{"formula": "Li2Ag4Be3Ge3S12", "sg": "Pc, No. 7", "xc": "HSE06", "calculated band gap [eV]": 3.05}